Task: estimate the DFT (PBEsol) result for MgCa2H4P2O10 (P-1).
Answer: longest Ca–X distance (X = first-shell neighbor) 2.726 angstrom

Task: estimate the DFT (PBEsol) result for ordered PtGe0.125Si0.875 (Pm) (under uniaxial strain of -1% in the [001] direction).
Answer: N(E) within ~0.4 eV of EF 0.249 states/eV per atom, strain energy 0.990 meV/atom and tension-positive uniaxial stress -2.073 GPa